First-principles data

Compound & System & Method & Remark & Gibbs energy of activation at 80 °C taken as the largest increase from the reactants or any preceding minimum [kJ mol⁻¹] & log10 of the Eyring rate constant per bond (s⁻¹) in pure water at 80 °C & Gibbs energy of activation at 160 °C taken as the largest increase from the reactants or any preceding minimum [kJ mol⁻¹] & log10 of the Eyring rate constant per bond (s⁻¹) in pure water at 160 °C \\
\hline
aqueous cleavage of the Si-F bond of Si(OSiH3)3-F (a cluster model of fluorinated SiO2) by water & associative route in pure H₂O, 3 explicit waters in addition to the reactants & ωB97M-V/SMD//B3LYP-D4 & this method missed its lab check; the change with temperature is unreliable & 77.4 & 1.4 & 93.7 & 1.7 \\